Simulation summary

When an Al substitutional on In (site 3 of 3) in monoclinic In<sub>3</sub>Ga<sub>3</sub>P<sub>2</sub>Sb<sub>4</sub> (Cm) (1/9 substitution) is calculated with GGA-PBEsol, the density of states within about 0.4 eV of the Fermi energy is 0.116 states/eV per atom.
When a Ga substitutional on Cu (site 3 of 3) in tetragonal AgCu<sub>3</sub>Zn<sub>4</sub> (P4/mmm) (1/12 substitution) is calculated with HISS, the density of states within about 0.4 eV of the Fermi energy is 0.205 states/eV per atom.
When a neutral Pt vacancy (10-fold site) in tetragonal Pt<sub>5</sub>InBi (P4/mmm) (28-atom supercell) is calculated with optB88-vdW, the density of states within about 0.4 eV of the Fermi energy is 0.419 states/eV per atom.
We ran r2SCAN+rVV10 on orthorhombic Y<sub>5</sub>Rh<sub>2</sub>Pt (Fmmm) and found that its density of states within about 0.4 eV of the Fermi energy is 0.768 states/eV per atom.
When a neutral Nb antisite on the Ta site in tetragonal TaNb<sub>2</sub>Mn<sub>3</sub> (P4/mmm) (24-atom supercell) is calculated with r²SCAN, the density of states within about 0.4 eV of the Fermi energy is 0.341 states/eV per atom.
We ran r²SCAN on a Pt substitutional on Cu in cubic YbPdCu<sub>4</sub> (F-43m) (1/16 substitution) (remark: doubtful) and found that its density of states within about 0.4 eV of the Fermi energy is 2.377 states/eV per atom.
When monoclinic W<sub>4</sub>MoSi<sub>10</sub> (C2/m) is calculated with SCAN+rVV10, the density of states within about 0.4 eV of the Fermi energy is 0.095 states/eV per atom.
We ran r²SCAN on a neutral Ag vacancy in Ca2Pd3Ag (P63/mmc) (36-atom cell) and found that its density of states within about 0.4 eV of the Fermi energy is 0.382 states/eV per atom.
We ran BLYP on a neutral Pt vacancy (site 1 of 5) in monoclinic Pt<sub>5</sub>Ni<sub>3</sub>Si<sub>8</sub> (Pm) (32-atom supercell) and found that its density of states within about 0.4 eV of the Fermi energy is 0.262 states/eV per atom.
We ran rev-vdW-DF2 on hexagonal LaPt<sub>4</sub>Zn<sub>6</sub> (P-6m2) and found that its density of states within about 0.4 eV of the Fermi energy is 0.359 states/eV per atom.
We ran r2SCAN+D3(BJ) on a neutral P vacancy (5-fold site) in Ca2Ir4ZnP3 (P-4m2) (30-atom cell) and found that its density of states within about 0.4 eV of the Fermi energy is 0.321 states/eV per atom.
We ran r²SCAN on a neutral Pd antisite on the Ge site in trigonal Ca<sub>3</sub>PdIn<sub>3</sub>Ge<sub>2</sub> (P31m) (27-atom supercell) and found that its density of states within about 0.4 eV of the Fermi energy is 0.332 states/eV per atom.
We ran GGA-PBEsol on La substituting for Ba in BaMgAu (P-6m2) (1 in 8) and found that its density of states within about 0.4 eV of the Fermi energy is 0.733 states/eV per atom.
We ran GGA-PBEsol on monoclinic Rh<sub>6</sub>CuAl<sub>5</sub> (C2/m) and found that its density of states within about 0.4 eV of the Fermi energy is 0.286 states/eV per atom.
When a Ti substitutional on Zr in cubic ZrCuGa (F-43m) (1/8 substitution) is calculated with GGA-PBEsol, the density of states within about 0.4 eV of the Fermi energy is 0.244 states/eV per atom.
We ran TM on a neutral Cr antisite on the Zr site in monoclinic Zr<sub>2</sub>Ti<sub>3</sub>CrN<sub>6</sub> (C2/m) (24-atom supercell) and found that its density of states within about 0.4 eV of the Fermi energy is 0.406 states/eV per atom, its spin polarization P close to the Fermi level is -10.43 %, its total spin magnetic moment of the cell is 5.23 Bohr magnetons and its maximum site-projected spin moment is 2.164 Bohr magnetons.
We ran r²SCAN on a Pb substitutional on In (next to 3 Cu, 6 In and 2 Ni) in trigonal NiCuIn<sub>3</sub> (P3m1) (1/18 substitution) and found that its density of states within about 0.4 eV of the Fermi energy is 0.271 states/eV per atom.
When orthorhombic cobalt monoboride (Cmcm) is calculated with r²SCAN, the density of states within about 0.4 eV of the Fermi energy is 0.405 states/eV per atom.
We ran LDA on an Al substitutional on In (12-fold site) in tetragonal YAgIn<sub>5</sub> (P4/mmm) (dopant: Al, 10%) and found that its density of states within about 0.4 eV of the Fermi energy is 0.417 states/eV per atom.
We ran r²SCAN on a neutral Pt self-interstitial in trigonal Mg<sub>3</sub>Y<sub>3</sub>PtCuAl (P3) (27-atom supercell) and found that its density of states within about 0.4 eV of the Fermi energy is 0.616 states/eV per atom.
When an O substitutional on S (site 4 of 4) in monoclinic Sc<sub>5</sub>S<sub>7</sub> (C2/m) (1/21 substitution) is calculated with MVS, the density of states within about 0.4 eV of the Fermi energy is 0.235 states/eV per atom.
We ran r2SCAN+rVV10 on an As substitutional on Sn in antiperovskite Co<sub>3</sub>SnC (1/7 substitution) and found that its density of states within about 0.4 eV of the Fermi energy is 0.510 states/eV per atom, its spin polarization P close to the Fermi level is -35.41 %, its total spin magnetic moment of the cell is 21.11 Bohr magnetons and its maximum site-projected spin moment is 1.065 Bohr magnetons.
When a neutral Zr antisite on the Au site in cubic Zr<sub>6</sub>AuGa (Pm-3) (32-atom supercell) is calculated with HISS, the density of states within about 0.4 eV of the Fermi energy is 0.769 states/eV per atom.
We ran r²SCAN on a Fe substitutional on Ru in tetragonal V<sub>5</sub>RuGe<sub>2</sub> (P-4m2) (1/4 substitution) and found that its density of states within about 0.4 eV of the Fermi energy is 0.585 states/eV per atom.
We ran SOGGA on orthorhombic Nb<sub>2</sub>CN (Imm2) and found that its density of states within about 0.4 eV of the Fermi energy is 0.487 states/eV per atom and its E<sub>mix</sub> (ref. NbN and NbC, both P-6m2) is -37.73 meV/atom.
When orthorhombic Si<sub>8</sub>C<sub>7</sub>Ge (Pmm2) is calculated with GGA-PBEsol, the density of states within about 0.4 eV of the Fermi energy is 0.076 states/eV per atom.
We ran GGA-PBEsol on tetragonal Hf<sub>4</sub>TaMo<sub>3</sub>Nb<sub>4</sub> (I4mm) and found that its density of states within about 0.4 eV of the Fermi energy is 1.231 states/eV per atom and its E<sub>mix</sub> (ref. HfTaNb and HfMoNb, both P4/nmm) is 9.368 meV/atom.
When monoclinic barium iridium trioxide (C2/m) is calculated with r²SCAN, the density of states within about 0.4 eV of the Fermi energy is 0.380 states/eV per atom, the spin polarization P close to the Fermi level is -33.67 % and the maximum site-projected spin moment is 0.683 Bohr magnetons.
When Y2Pt2Pd4B (I4/mmm) is calculated with HSE, the density of states within about 0.4 eV of the Fermi energy is 0.293 states/eV per atom.
When trigonal GeSi<sub>7</sub>C<sub>7</sub>Sn (P3m1) is calculated with r2SCAN+D3(BJ), the density of states within about 0.4 eV of the Fermi energy is 0.121 states/eV per atom.
When chromium gallium carbide MAX phase (P6<sub>3</sub>/mmc) is calculated with LDA, the density of states within about 0.4 eV of the Fermi energy is 0.901 states/eV per atom.
We ran HSE on Co2PdSi2 (P4/mbm) and found that its density of states within about 0.4 eV of the Fermi energy is 0.363 states/eV per atom.